Simulation summary

Calculations on a Co-for-Sn substitution (Co$_{Sn}$) in rutile O$_2$Sn (net spin moment: 1 μB for charge 0, 2 μB for charge -1, metastable defect configuration for charge -1) with HSE06 (remark: a lower electronic state was found; such barriers missed their lab check, and real ones can be far lower) yield an electron capture barrier from Marcus theory (initial charge state 0) of 0.05 eV, a classical barrier for hole capture at charge state -1 (configuration-coordinate diagram) of 0.17 eV and a Marcus activation energy for hole capture by the defect in charge state -1 of 0.11 eV. Calculations on molybdenum at the Σ3 (111)[1$\bar{1}$0] symmetric tilt grain boundary in fcc rhodium (substitutional for Rh in the GB plane, 0.75 nm² per solute) with r²SCAN (remark: this method missed its lab check) yield a dopant or impurity segregation energy, bulk Rh substitutional site as zero (negative if trapped) of -0.04 eV. With r2SCAN on HSE06 geometries, we obtain for an Au–Ga defect pair (Au$_{Si}$–Ga$_{Si}$) in Si-I (charge 0, spin 1, about C3v symmetry, nucleus: Si with 4 Si at 2.36 to 2.37 Å, 5.82 Å from the atom with the most spin, mean of 3 alike) (remark: the ground state is unsure) a Voronoi spin population of the atom of 0.020 electrons. Calculations on gaseous VCl2(NiPr2) (name: dichloro(diisopropylamido)vanadium) with ωB97M-V//ωB97X-D3(BJ) (remark: not checked against measurements) yield an EA_ad of 1.81 eV. Calculations on the band of the bend of OH bonded to two Al (the highest in wavenumber of 4 such; one mode per cell) at the reacting site after the step O-SiMe3* + ZnEt2 → O-ZnEt* + SiMe3Et (earlier: SiMe3(NMe2) binds at O-H and loses NMe2 as HNMe2) on hydroxylated α-Al2O3(0001), with 15.3 bridging OH per nm² (1.4 nm² cell) with r2SCAN+rVV10 (remark: such values missed their lab check in r2SCAN+rVV10; the product may have lower forms) yield a harmonic wavenumber of 986 cm-1 and an ω$_{harm}$ (D in place of H) of 741 cm-1. Calculations on a Pd-for-Al substitution (Pd$_{Al}$) in trigonal Al$_3$Ni$_2$ (P$\bar{3}$m1) (energetically preferred site among the inequivalent ones) with PBEsol on r2SCAN geometries (remark: not checked against measurements) yield a Pd impurity formation energy, referenced to bulk Pd and bulk Al of 0.82 eV. Calculations on the band of the antisymmetric C-H stretch of CH3 bonded to Si (6 modes per cell) at the reacting site before the step O-SiMe3* + ZrCp(NMe2)3 → O-Zr(C5H5)(NMe2)2* + SiMe3(NMe2) (earlier: SiMe3(NMe2) binds at O-H and loses NMe2 as HNMe2) on hydroxylated α-cristobalite SiO$_2$(101) (single silanols, 4.9 OH/nm²) (cell covering 1.6 square nanometres) with PBEsol (remark: not checked against measurements; rough, from few k-points) yield an I$_{IR}$ per cell (in-plane, x + y) of 15 km/mol. With RPBE-D3(0) on r2SCAN+rVV10 geometries, we obtain for an individual He atom on a defect-free, free-standing trigonal prismatic (1H) MoSe$_2$ monolayer (remark: r2SCAN+rVV10 missed its lab check on the few such cases measured) an energy of physisorption (negative if energetically favourable) of -0.016 eV and an energy at the in-pore minimum relative to the free gas of 4.55 eV.